DFT results

When Cu5NiO8 (R-3m) is calculated with GGA-PBEsol, the mean atomic volume is 10 Å^3/atom.
We ran GGA-PBEsol on CoCu2 (P-3m1) and found that its lowest zone-centre optic mode frequency (negative when imaginary) is 106.9 cm-1.
We ran WC on Ag substituting for Zn in Mg3ZnS4 (Pm-3m) (1 in 4) (remark: doubtful) and found that its total spin magnetic moment of the cell is 0.407 Bohr magnetons and its max. atomic spin moment ms is 0.062 Bohr magnetons.
We ran r2SCAN+rVV10 on NiO8ICl (R3) and found that its electron band mass is 0.78 m₀.
We ran PBE+D3(BJ) on a nanosheet of WMoS2Se2 (Cm) (3 monolayers) (remark: doubtful) and found that its E_vac − E_VBM is 3.8 eV.
When vacancy-ordered double perovskite Cs2SnI6 is calculated with PBE+D3(BJ), the computed bandgap energy is 0.0 eV.
When a nanosheet of CrSeTe (P3m1) (2 monolayers) is calculated with vdW-DF-cx (remark: doubtful), the work function Φ is 5.1 eV.
We ran r²SCAN on Hf substituting for Ta in TaW (Cmmm) (1 in 16) and found that its unit-cell edge length a is 3.230 Å, its lattice constant b is 4.639 Å, its c-axis length is 4.519 Å, its doped-site bond distance d_avg, averaged over the 8 nearest neighbours is 2.829 Å and its atomic volume change ΔΩ/Ω0 is 0.477 %.
We ran r2SCAN+rVV10 on HfZrSe2Te2 (P-3m1) (remark: doubtful) and found that its average DOS within approximately ±0.4 eV of the Fermi level is 0.216 states/eV per atom.
We ran GGA-PBEsol on a nanosheet of Sn2Pt2Se7S (remark: doubtful) and found that its electron band mass is 0.76 m₀.
When Cu at the Ni position (Cu_Ni) in alpha-NiS (16.7% Cu doping) is calculated with LDA, the average DOS within approximately ±0.4 eV of the Fermi level is 0.649 states/eV per atom.
When NaAg3Ge2S6 (P1) is calculated with r2SCAN0, the computed bandgap energy is 3.1 eV.
When a (110) slab of Co (Fm-3m) (8.6 Å thick film) is calculated with GGA-PBEsol, the average DOS within approximately ±0.2 eV of the Fermi level is 1.125 states/eV per atom, the electron spin polarization in an energy window around EF is -72.46 % and the max. atomic spin moment ms is 1.821 Bohr magnetons.
We ran GGA-PBE on a neutral Al vacancy (next to 6 Al, 2 Ru, 1 Ta and 3 Ti) in Ti2TaRuAl8 (Amm2) (36-atom cell) and found that its average DOS within approximately ±0.4 eV of the Fermi level is 0.531 states/eV per atom.
We ran PET-OMAD-S (machine-learned potential) on a neutral In-site vacancy (V_In) (4-fold site) in CuIn5Se8 (F-43m) (28-atom supercell, elemental reference states) and found that its formation energy is 2.9 eV.
We ran PET-OMat-S (machine-learned potential) on a (110) slab of MoFeCuMg (P4mm) (5.6 Å thick film) and found that its γ_surf is 1.6 J/m^2.
We ran GGA-PBE on the (10-10) surface of AuAgSn2 (P-3m1) (3.7 Å film) (remark: doubtful: it includes the strain energy of another functional's geometry) and found that its γ_surf is 0.6 J/m^2.
We ran MACE-MPA-0 (machine-learned potential) on a neutral Al antisite on the Ni site (Al_Ni) (site 1 of 2) in Co2Ni3Al5 (Cmmm) (40-atom supercell, elemental reference states) and found that its formation energy is 1.7 eV.
We ran r²SCAN on RuCuAl (F-43m) and found that its unit-cell edge length a is 5.629 Å.
When Sb substituting for Se (site 2 of 3) in W2Mo2S5Se3 (P3m1) (16.7% Sb) is calculated with r2SCAN+D3(BJ), the unit-cell edge length a is 3.209 Å, the c-axis length is 25.59 Å, the doped-site bond distance d_avg, averaged over the 3 nearest neighbours is 2.855 Å and the atomic volume change ΔΩ/Ω0 is 0.920 %.
We ran LDA on a neutral S-site vacancy (V_S) (site 2 of 4) in Mg5ZnS6 (Cmmm) (24-atom supercell, elemental reference states) (remark: doubtful: it includes the strain energy of another functional's geometry) and found that its formation energy is 3.8 eV.
We ran r²SCAN on a neutral Ru antisite on the B site (Ru_B) in ThRu3B2 (P6/mmm) (36 atoms/cell) and found that its average DOS within approximately ±0.4 eV of the Fermi level is 0.584 states/eV per atom.
When a (010) slab of Ta2O5 (Cmmm) (19.5 Å thick film) is calculated with r²SCAN, the γ_surf is 0.8 J/m^2.
We ran r²SCAN on WSiC2 (P3m1) and found that its unit-cell edge length a is 3.107 Å and its c-axis length is 11.09 Å.